Computed values

compound & symmetry & method & result \\
\hline
orthorhombic Ta$_{2}$MoSi$_{6}$ & C222 & hybrid DFT (HSE06) & calculated bandgap 0.0 eV \\
tetragonal Hf$_{2}$PdCu$_{3}$ & P4mm & PET-OMAD-S (machine-learned potential) & C44 59.64 GPa; ν$_{VRH}$ 0.364 \\